[PBEsol] Au_4 on bare wz-ZnO(10-10), adsorption only, no surface reaction (remark: the same calculation in r2SCAN+rVV10 missed its lab check; a larger cell may hold a lower, longer shape): energy of the heaped or upright form less the flat-lying form = 0.12 eV
[r2SCAN+rVV10] cluster of 3 Cu atoms on adsorbate-free Si(100) in the p(2×2) buckled-dimer reconstruction, adsorption only, no surface reaction (remark: this method missed its lab check; may include a change of the surface itself; an atom lies within the surface): energy of the heaped or upright form less the flat-lying form = 0.38 eV
[r2SCAN+rVV10] cluster of 4 Ta atoms on the bare monoclinic HfO2(-111) surface, adsorption only, no surface reaction (remark: this method missed its lab check): energy of the heaped or upright form less the flat-lying form = 0.38 eV
[RPBE] 4-atom iridium cluster on the (111) surface of rhodium, adsorption only, no surface reaction (remark: the same calculation in r2SCAN+rVV10 missed its lab check): energy of the heaped or upright form less the flat-lying form = 0.50 eV
[rev-vdW-DF2] Ir_5/ML-WS2 (ML = monolayer), adsorption only, no surface reaction (remark: the same calculation in r2SCAN+rVV10 missed its lab check): energy of the heaped or upright form less the flat-lying form = -1.35 eV
[r2SCAN+rVV10] Cu_4 cluster on a 1T-SnS2 monolayer, adsorption only, no surface reaction (remark: this method missed its lab check; rests on an intact structure that is metastable against reacting with the surface; the flat form isn't level): energy of the heaped or upright form less the flat-lying form = 0.16 eV
[rev-vdW-DF2] a 6-atom Ti cluster on a free monolayer of MoS2, with one top S in 16 missing, unreacted with the surface (remark: the same calculation in r2SCAN+rVV10 missed its lab check; rests on an intact structure that is metastable against reacting with the surface; the flat form isn't level): energy of the heaped or upright form less the flat-lying form = 0.17 eV
[rev-vdW-DF2] a 3-atom Cu cluster on bare monoclinic ZrO2(-111), unreacted with the surface (remark: the same calculation in r2SCAN+rVV10 missed its lab check): energy of the heaped or upright form less the flat-lying form = 0.28 eV
[PBEsol] Au_3 on clean β-Mo2N(001), adsorption only, no surface reaction (remark: the same calculation in r2SCAN+rVV10 missed its lab check; the flat form isn't level): energy of the heaped or upright form less the flat-lying form = 3.15 eV
[RPBE] supported Ag_4 cluster on Ru(0001) with a quarter-monolayer (2×2) adlayer of hcp-site O, adsorption only, no surface reaction (remark: the same calculation in r2SCAN+rVV10 missed its lab check): energy of the heaped or upright form less the flat-lying form = -0.12 eV
[rev-vdW-DF2] Ag_2 cluster on a 1T-HfS2 monolayer, adsorption only, no surface reaction (remark: the same calculation in r2SCAN+rVV10 missed its lab check): energy of the heaped or upright form less the flat-lying form = 0.11 eV
[rev-vdW-DF2] Ti_4/GaN(10-10) (clean surface), adsorption only, no surface reaction (remark: the same calculation in r2SCAN+rVV10 missed its lab check; a much lower form may have been missed; rests on an intact structure that is metastable against reacting with the surface; the flat form isn't level): energy of the heaped or upright form less the flat-lying form = 2.13 eV
[PBEsol] Mg_2/ML-WSe2 (ML = monolayer), adsorption only, no surface reaction (remark: the same calculation in r2SCAN+rVV10 missed its lab check; the heaped form may be barely stable, or a saddle): energy of the heaped or upright form less the flat-lying form = 0.33 eV
[PBEsol] a 6-atom Cu cluster on monolayer MoSe2, unreacted with the surface (remark: the same calculation in r2SCAN+rVV10 missed its lab check): energy of the heaped or upright form less the flat-lying form = -0.27 eV
[r2SCAN+rVV10 in VASP] 4-atom tantalum cluster on the (111) surface of aluminum, adsorption only, no surface reaction (remark: this method missed its lab check; rests on an intact structure that is metastable against reacting with the surface): energy of the heaped or upright form less the flat-lying form = 0.91 eV
[r2SCAN+rVV10] adsorbed Cu cluster of size n = 5 on Cu(111), adsorption only, no surface reaction (remark: this method missed its lab check): energy of the heaped or upright form less the flat-lying form = 0.59 eV
[HSE06+D3(BJ)//r2SCAN+rVV10] Cu4/4H-SiC(0001):H (one H on each top-layer Si), adsorption only, no surface reaction (remark: the same calculation in r2SCAN+rVV10 missed its lab check; rests on an intact structure that is metastable against reacting with the surface; the heaped form may be barely stable, or a saddle): energy of the heaped or upright form less the flat-lying form = -0.13 eV
[RPBE] 4-atom indium cluster on the (110) surface of tungsten, adsorption only, no surface reaction (remark: the same calculation in r2SCAN+rVV10 missed its lab check): energy of the heaped or upright form less the flat-lying form = 0.77 eV
[PBEsol] Au_3/TiC(100) (clean surface), adsorption only, no surface reaction (remark: the same calculation in r2SCAN+rVV10 missed its lab check): energy of the heaped or upright form less the flat-lying form = -0.40 eV
[PBEsol] Cu_5 cluster on α-cristobalite SiO2(101) (2.4 OSiMe3/nm², 2.4 OH/nm²), adsorption only, no surface reaction (remark: the same calculation in r2SCAN+rVV10 missed its lab check; may include a change of the surface itself; an atom lies within the surface; the flat form isn't level): energy of the heaped or upright form less the flat-lying form = -1.20 eV
[PBEsol] Ni_6/AlN(10-10) (clean surface), adsorption only, no surface reaction (remark: the same calculation in r2SCAN+rVV10 missed its lab check): energy of the heaped or upright form less the flat-lying form = 0.10 eV
[r2SCAN+rVV10] Mo cluster of 2 atoms on the hydroxylated α-Al2O3(0001) surface, with 15.3 bridging OH per nm², adsorption only, no surface reaction (remark: this method missed its lab check; the flat form isn't level): energy of the heaped or upright form less the flat-lying form = -0.26 eV
[RPBE] adsorbed Ir cluster of size n = 5 on Ir(111), adsorption only, no surface reaction (remark: the same calculation in r2SCAN+rVV10 missed its lab check): energy of the heaped or upright form less the flat-lying form = 0.47 eV
[PBEsol] Pt_4/MgO(100) (clean surface), adsorption only, no surface reaction (remark: the same calculation in r2SCAN+rVV10 missed its lab check; the flat form isn't level): energy of the heaped or upright form less the flat-lying form = -1.69 eV